Computed values

compound, space group, case, functional, remark, result
"pyridine adsorbed on fluorinated bixbyite In2O3(111), with 10.1 F per nm²", -, "adsorbed without dissociation, 0.56/nm²", ωB97M-V//r2SCAN+rVV10, not checked against measurements; one of several forms of this termination, binding energy to the surface (negative if bound) -1.75 eV
"Si(111), with one H on each top Si atom", -, "ordered monolayer of the alkene C8H7F9 (Si-H* + R-CH=CH2 → Si-CH2CH2R*, R = 1H,1H,2H,2H-perfluorohexyl), 2.23 molecules per nm², 2 per cell", optB88-vdW on rev-vdW-DF2 geometries, this kind of calculation missed its lab check; such changes were mostly too negative, "work function change upon coating (vacuum level shift, no band bending) -0.16 eV"
"Hf0.5Zr0.5O2:Sc (Pca2₁, 12.5% cation-site substitution, 3.12% of O sites vacant for charge balance)", -, "(001) epitaxial film, biaxial strain of -2%, alloy modelled by one Hf14Zr14Sc4O62 SQS, spatially uniform switching by oxygen transit through the metal planes, via Pbcm", HSE06 on r2SCAN+rVV10 geometries, not checked against measurements; the polar phase is strongly distorted, polarization switching barrier 185.7 meV per formula unit
rutile (TiO2), -, "substitutional Tc on the Ti site (Tc_Ti), charge 0, spin 3/2, about D2h symmetry, nucleus: Ti with 6 O at 1.92 to 1.99 Å, 3.57 Å from the atom with the most spin, mean of 4 alike", r2SCAN on HSE06 geometries, hardly checked against measurements for such a metal; in a test radical the isotropic part was over 25% off the all-electron value, ⁴⁷Ti isotropic hyperfine coupling constant -1.16 MHz; A_dip(⁴⁷Ti) (A∥ = A_iso + 2A_dip) -0.21 MHz
amorphous In-Ga-Zn-O (In:Ga:Zn = 3:1:2), -, "Zn atom (neighbours O at 1.90, 1.90 and 1.94 Å; H at 1.84 Å; nearest metal Ga at 2.92 Å; 1.84 Å from the defect) at an O vacancy holding two H (charge +2; as one H on metal and a hydroxyl; the missing O was bonded to 1 In and 2 Zn; nearest metals Zn at 1.9 Å, Zn at 2.0 Å, In at 2.1 Å, In at 3.3 Å and Ga at 3.4 Å)", HSE06 ΔSCF on r2SCAN geometries, "not checked against measurements; a learned potential made the glass; without the cell's charged background, about 0.2 eV higher per unit of positive charge", Zn 2p core-level shift (CLS) from the mean Zn binding energy in the pristine film 0.45 eV
HCOOH(ads) → CHOH(ads) + O(ads) on chd-precovered (1.3 nm⁻²) Ru(0001), -, "1.59 nm² cell, chd: 1,3-cyclohexadiene", RPBE//rev-vdW-DF2, the search may have missed a lower arrangement of the layer; any barrier to entering the layer is left out, transition-state energy referenced to the vapor-phase reactant 0.88 eV
MoSi2, "I4/mmm, tetragonal", V_Mo–Cl complex, r²SCAN, not checked against measurements, base-10 logarithm of the number of vacancies per host atom needed to bind half of the chlorine atoms at 100 °C -79.0; base-10 logarithm of the number of vacancies per host atom needed to bind half of the chlorine atoms at 400 °C -43.7; base-10 logarithm of the number of vacancies per host atom needed to bind half of the chlorine atoms at 800 °C -27.3
adlayer of NiCp on Al-terminated Ni2Al3(10-11), -, 1.21 nm² surface supercell, optB88-vdW//rev-vdW-DF2, "not checked against measurements; a forced packing, past saturation", "ΔEf per adsorbate at 5.0 nm^-2 vs. Ni(s), CH4(g), H2(g), mean 5.06 eV"
amorphous HfO2 on monolayer WSe2, -, O atom (bonded to 1 Hf at 1.78 Å; 0.0 Å from the defect's centre; 1.0 Å into the amorphous HfO2 from the interface) at an O dangling bond (backed by one Hf) (charge -1; 1.0 Å into the amorphous HfO2 from the interface) in a stack, PBEsol ΔSCF on HSE06+D3(BJ) geometries, atoms' shifts narrowly missed their lab check; one small model of the interface, O 1s binding energy shift relative to the average inside the defect-free amorphous HfO2 -2.64 eV; initial-state contribution to the O 1s core-level shift relative to the mean line position inside defect-free amorphous HfO2 -2.35 eV; final-state shift ΔEFS(O 1s) vs. the mean line inside a-HfO2 without the defect -0.29 eV
amorphous indium gallium oxide with an atomic In:Ga ratio of 1:5, -, "O atom (bonded to 2 In and 1 Ga; 2.55 Å from the defect) at an O vacancy holding one H (charge +1; as H on metal; the missing O was bonded to 1 In and 2 Ga; nearest metals Ga at 1.7 Å, In at 2.1 Å, Ga at 2.3 Å, Ga at 3.2 Å and Ga at 3.4 Å)", LAK on r2SCAN geometries, such values missed their lab check; a learned potential made the glass, ¹⁷O quadrupolar coupling constant C_Q 3.56 MHz
unsupported 6-cation-layer slab model of the rutile (P42/mnm) GeO2 (110) surface, -, "2×1 cell, bare, 2 Y on Ge sites and 1 O vacancy per 36 Å² cell, dopants in the outermost cation layer", LDA on r2SCAN+rVV10 geometries, not checked against measurements, solution energy (taking up bixbyite Y2O3 and giving off rutile GeO2) -0.036 eV per Y; change in the vacuum level difference across the slab relative to the undoped slab (surface closer to the dopants minus surface farther away) -0.54 eV
RuCl2(CO)3(ads) → RuCl(CO)3(ads) + Cl(ads) over Cl-precovered (5.1 per nm²) Ru/Si-terminated RuSi(110) of the CsCl type, -, 0.97 nm² surface supercell, harmonic transition-state theory on r2SCAN+rVV10//rev-vdW-DF2, "the same calculation in rev-vdW-DF2 missed its lab check on clean surfaces' barriers; the surface itself rearranges; the layer rearranges into a higher form than its reference, and a lower one may exist; may be too fast, as any rise to the separated fragments isn't counted", "common logarithm of the reaction probability per surface collision from the gas phase at 300 °C, layer blocking not included 0.0"
"a-SiBCN (8 at.% H, Si28B24N54C8H10 supercell)", -, "reaction B-C + CH3OH → B-OCH3 + H-C of one molecule with one B-C bond, at one 1.42 Å bond picked for a low product, with the attacked B bonded to 1 N and 1 C, and the leaving C to 1 B and 2 Si at angles of 117° and 125° to the bond, in the product", r2SCAN+rVV10, the glass is a bond-switching model; the molecule splits at another bond first; the attacked bond doesn't fully break, B···C separation of the attacked centre and the leaving atom 1.60 Å; distance of the molecule's oxygen atom from the attacked boron atom 1.37 Å; r(O_mol···H_transferred) 2.42 Å; d(C_leaving–H_transferred) 1.11 Å
amorphous In-Ga-Zn-O (In:Ga:Zn = 1:4:1), -, "O atom (bonded to 3 In and 1 Ga; 2.83 Å from the defect) at an O vacancy (charge 0; the missing O was bonded to 2 Ga; nearest metals Ga at 1.7 Å, Ga at 1.7 Å, Zn at 2.7 Å, Ga at 2.9 Å and Zn at 3.1 Å)", r²SCAN, such values missed their lab check; a learned potential made the glass, ¹⁷O quadrupolar coupling constant C_Q 2.23 MHz; quadrupole asymmetry parameter η 0.18
hexagonal La2O3, P-3m1, "Y on La's site next to interstitial H, charge +1, C1 symmetry, local vibrational mode: the highest of 3, mainly a stretch of O-H", HSE06 at r2SCAN's lattice, "rough, as the stretch pulls hard on its neighbours", wave number within the harmonic approximation 3502 1/cm
"first intermediate (IM1) of the aqueous WO2(OH)-OWO2OH + HF reaction (W–O cleavage, WO3 cluster model)", -, "2 further explicit waters, etchant at 1 mol/L, a path on which the metal first binds the new group; at this point: with the bond whole and a new group other than water on the metal", ωB97M-V/SMD//B3LYP-D4, -, Wiberg bond index (WBI) for the W-O bond to the departing group 0.67; q_IAO(central W) 2.10 e; partial charge on the leaving oxygen from intrinsic atomic orbital analysis -0.81 e; W-F Wiberg bond order (new bond) 0.61
V2N, P-31m, "Be migration by the vacancy mechanism, on V's site, paired with a vacancy of V, rich limits set by the pure elements or spontaneous vacancies, ignoring other compounds", optB86b-vdW on r2SCAN geometries, the same calculation in r2SCAN missed its lab check; a structure wasn't relaxed in its final electronic state; diffusion in real samples may be far faster, activation energy for diffusion including vacancy formation in the vanadium-rich limit 4.96 eV; activation energy for diffusion including vacancy formation in the nitrogen-rich limit 3.31 eV
one Re atom on free-standing monolayer 1H-WSe2 with O in place of one Se of the upper face, -, -, r2SCAN+rVV10, not checked against measurements; a trap on the path costs more to leave; leaving the opening costs more, "penetration barrier from above, relative to the landing site 0.11 eV; through-layer migration barrier for an atom landing on the lower face, relative to its landing site 1.35 eV"
amorphous In-Ga-Zn-O (In:Ga:Zn = 5:1:6), -, "Ga atom (bonded to 4 O; 2.42 Å from the defect) at an O vacancy with one H 2.7 Å away (charge -1; as H on metal; the missing O was bonded to 2 In and 2 Zn; the metals nearest to the vacant site are In at 1.7 Å, Zn at 1.9 Å, In at 2.0 Å, Zn at 2.7 Å and Ga at 3.6 Å)", r²SCAN, "such values missed their lab check; a learned potential made the glass; it may ionize in a larger cell; metals trap two of the electrons, and in HSE06 such forms are almost never as stable as charge +1", ⁷¹Ga quadrupole coupling C_Q (eQV_zz/h) -12.8 MHz; quadrupole asymmetry parameter η 0.39
rutile SnO2, P42/mnm, "Nb on Sn's site next to Zn on Sn's site, charge +1, spin 1, about C1 symmetry", HSE06, -, total net spin on niobium atoms 0.00 electrons; total net spin on oxygen atoms 2.04 electrons; total net spin on tin atoms -0.03 electrons; total net spin on zinc atoms 0.00 electrons
GaN, -, "Sn–Mn defect pair (Sn_Ga–Mn_Ga), charge 0, spin 5/2, about C1 symmetry, nucleus: Mn with 4 N at 2.05 to 2.09 Å, part of the defect and with the most spin", r2SCAN on HSE06 geometries, not checked against measurements, ⁵⁵Mn quadrupole coupling constant CQ 15.8 MHz
bare W(110), -, "band of the bend of CH bonded to two C and W (mixed with the C-C stretch of CH bonded to two C and W; the highest in wavenumber of 7 such; 3 modes per cell) at the reacting site after the step aniline → NHPh* + H* (aniline dissociates at a bond to H), 1.1 nm² cell", PBEsol, such values missed their lab check in r2SCAN+rVV10; the product may have lower forms, intensity-weighted centroid of the harmonic frequencies 1295 1/cm
PbSe, "Fm-3m, cubic", "cleavage fracture on (110) planes, 6.18 Å × 8.74 Å simulation cell, separated along a stepped cut", HSE06 on r2SCAN geometries, not checked against measurements, work of cleavage into two relaxed surfaces with the energetically most favourable structure found at the r2SCAN level 0.528 J m⁻²
"Cu_5/Ge(100)-p(2×2), clean, asymmetric dimers", -, "minimum-energy configuration found, non-reacted with the surface", rev-vdW-DF2, the same calculation in r2SCAN+rVV10 missed its lab check; an atom lies within the surface; may include a change of the surface itself; includes the cost of raising sunken adatoms to the surface; includes a change of depth between the clusters; rests on an intact structure that is metastable against reacting with the surface, energy to remove one atom from the cluster as an isolated adatom 0.10 eV
Ta2C, P-3m1, F migration by the interstitial mechanism, RPBE on rescaled r2SCAN geometries, not checked against measurements, migration barrier for 3D diffusion without ZPE correction 4.96 eV; ZPE-corrected 3D migration barrier (ZPE from r2SCAN) 4.95 eV
wurtzite-type GaN with zinc substituted on 16.7% and zirconium on 16.7% of the cation sites, -, "(0001)-oriented film at -2% epitaxial strain, biaxial, one Ga32Zn8Zr8N48 special quasirandom structure, uniform switching through the hexagonal layered (h-BN-type) phase", HSE06 on r2SCAN+rVV10 geometries, not checked against measurements, polarization switching barrier 458.2 meV per formula unit
gaseous CoCp(CO)(NMe3)⁺, -, "doublet, cation of: carbonyl(cyclopentadienyl)(trimethylamine)cobalt", ωB97X-D3(BJ), -, Hirshfeld fragment spin population ρ_spin of the carbonyl ligand 0.00; Hirshfeld spin on NMe3 0.01
InP, -, "antisite In on the P sublattice (In_P), net charge 0, S = 1 spin state, roughly trigonal (C_3v)", r2SCAN on HSE06 geometries, -, total net spin on indium atoms 1.22 electrons; total net spin on phosphorus atoms 0.78 electrons
ferroelectric NbLiO3, -, substitutional Ni on the Nb site (Ni_Nb), HSE06, less sure for a partly filled d or f shell; a charge may not be stable; the host's gap is unsure; this method missed its lab check, (2+/+) defect level above the top of the valence band 1.39 eV; (2+/+) defect level below the bottom of the conduction band 3.74 eV; (+/3-) defect level above the top of the valence band 1.78 eV; (+/3-) defect level below the bottom of the conduction band 3.35 eV
Si in place of one Ti atom 5.1 Å below the Si/Ti-terminated TiSi(210) surface, -, axes b < c < a, r2SCAN+rVV10 on rescaled rev-vdW-DF2 geometries, the same calculation in rev-vdW-DF2 missed its lab check on pure metals, energy to replace one titanium atom with silicon using the elemental solids as reservoirs 4.31 eV
amorphous In-Ga-Zn oxide (In:Ga:Zn = 4:1:1), -, "O atom (bonded to 1 In and 2 Ga; 3.22 Å from the defect) at an O vacancy (charge +2; the missing O was bonded to 2 In and 1 Ga; nearest metals In at 2.3 Å, Ga at 2.6 Å, In at 2.8 Å, Zn at 3.0 Å and In at 3.8 Å)", r²SCAN, "not checked against measurements; a learned potential made the glass; without the cell's charged background, about 0.2 eV higher per unit of positive charge; with the core hole its sign may differ", "O 1s binding energy shift without final-state effects, relative to the O average in the defect-free film 0.06 eV; initial-state O 1s core-level shift (CLS) from the same atom's binding energy in the pristine structure 0.00 eV"
orthorhombic (Pca2_1) ZrO2(001) ferroelectric capacitor with Ti-terminated TiN(111) electrodes at zero bias, -, "8 cation planes thick, rock-salt TiN strained to fit the film, abrupt single-domain model, polarization counted from cubic fluorite, with 1/2 N added for each outermost cation at its top interface", TASK on r2SCAN+rVV10 geometries, "not checked against measurements; a band edge is near the Fermi level in r2SCAN+rVV10, so carriers may spill into the film; electrons in the film probably pin an interface's barrier; such voltages were far off in lab checks, mostly with the wrong sign", built-in potential at zero displacement field (top minus bottom electron barrier) 0.28 V